{"compound": "CdInAsS", "space_group": "R3m", "system": "Cu_{Cd} defect, 1 in 7", "method": "PET-OMat-S (machine-learned potential)", "substitutional energy [eV]": 1.1}
{"compound": "Ti3Ga2N", "space_group": "P4132", "system": "C_{N} defect, 1 in 4", "method": "r2SCAN", "substitutional energy [eV]": 2.1}
{"compound": "Hf5Se4", "space_group": "I4/m", "system": "S substituting for Se, 1 in 12", "method": "r2SCAN", "substitutional energy [eV]": -0.4}
{"compound": "MgCd3SeTe3", "space_group": "Amm2", "system": "Br_{Se} defect, 1 in 4", "method": "AM05", "remark": "doubtful: it includes the strain energy of another functional's geometry", "substitutional energy [eV]": 0.7}
{"compound": "Ga3Al2BAs6", "space_group": "P1", "system": "Pb_{Al} defect (site 1 of 2), 1 in 4", "method": "PBEsol", "substitutional energy [eV]": 2.0}
{"compound": "rock-salt SnSe", "space_group": "Fm-3m", "system": "Lu substituting for Sn, 1 in 16", "method": "PET-OMat-S (machine-learned potential)", "substitutional energy [eV]": -2.7}
{"compound": "Nb8Fe2PdSb4", "space_group": "C2", "system": "Hf_{Nb} defect, 1 in 16", "method": "r²SCAN+SOC", "remark": "doubtful: it includes the strain energy of another functional's geometry", "substitutional energy [eV]": -0.4}
{"compound": "In3Se4", "space_group": "R-3m", "system": "Na substituting for In (6-fold site), 1 in 12", "method": "HSE06+D3(BJ)", "remark": "doubtful", "substitutional energy [eV]": -1.5}
{"compound": "CaMgGe", "space_group": "Pnma", "system": "As_{Ge} defect, 1 in 8", "method": "OFR2", "remark": "doubtful: it includes the strain energy of another functional's geometry", "substitutional energy [eV]": -0.7}
{"compound": "MgPbSe2", "space_group": "C2/m", "system": "S substituting for Se (next to 3 Mg and 3 Pb), 1 in 16", "method": "vdW-DF3-opt1", "remark": "doubtful: it includes the strain energy of another functional's geometry", "substitutional energy [eV]": -0.4}
{"compound": "beta-BaV2P4O14", "system": "Cl_{O} defect (site 5 of 7), 1 in 28", "method": "r2SCAN", "substitutional energy [eV]": 3.6}
{"compound": "Ga2AsSb", "space_group": "P3m1", "system": "Al substituting for Ga (next to 4 Sb), 1 in 16", "method": "PET-OMat-S (machine-learned potential)", "substitutional energy [eV]": 0.0}
{"compound": "Cd3Zn3Se5Te", "space_group": "P3m1", "system": "I_{Se} defect (site 2 of 5), 1 in 15", "method": "GAM", "substitutional energy [eV]": 0.6}
{"compound": "Sc3HfPd4", "space_group": "R-3m", "system": "W substituting for Hf, 1 in 4", "method": "OFR2", "remark": "doubtful: it includes the strain energy of another functional's geometry", "substitutional energy [eV]": 2.9}
{"compound": "MnAl", "space_group": "Pm-3m", "system": "Sn_{Mn} defect, 1 in 16", "method": "HSE06", "substitutional energy [eV]": 2.2}
{"compound": "Tl4PbTe3", "space_group": "I4/mcm", "system": "Sb_{Te} defect (8-fold site), 1 in 12", "method": "r2SCAN", "remark": "doubtful", "substitutional energy [eV]": 1.4}
{"compound": "Pd3Al", "space_group": "P4/mbm", "system": "Ga substituting for Al, 1 in 8", "method": "r2SCAN", "substitutional energy [eV]": 0.6}
{"compound": "SrMg6Ga2", "space_group": "P4/mmm", "system": "Cd_{Mg} defect (site 1 of 3), 1 in 24", "method": "r²SCAN+rVV10", "substitutional energy [eV]": -0.3}
{"compound": "Cu2In2S3Te", "space_group": "C2", "system": "Cd_{Cu} defect, 1 in 8", "method": "PBEsol", "substitutional energy [eV]": 0.3}
{"compound": "BiSb3Se4Te2", "space_group": "Cm", "system": "N_{Se} defect (site 2 of 4), 1 in 12", "method": "r²SCAN+D3(BJ)", "substitutional energy [eV]": 2.6}
{"compound": "A15 Ta3Au", "system": "In_{Au} defect, 1 in 8", "method": "r2SCAN", "substitutional energy [eV]": 0.4}
{"compound": "TaNb2WS8", "space_group": "Pmm2", "system": "O_{S} defect (next to 1 Nb and 2 Ta), 1 in 16", "method": "r²SCAN+D3(BJ)", "substitutional energy [eV]": -1.8}
{"compound": "NbSe2", "space_group": "Cm", "system": "Sb_{Se} defect (site 2 of 2), 1 in 24", "method": "PET-MAD-S 1.6 (machine-learned potential)", "remark": "doubtful: it includes the strain energy of another functional's geometry", "substitutional energy [eV]": 2.1}
{"compound": "TiVW4N6", "space_group": "Pm", "system": "C_{N} defect (site 4 of 6), 1 in 12", "method": "PBEsol", "substitutional energy [eV]": 0.5}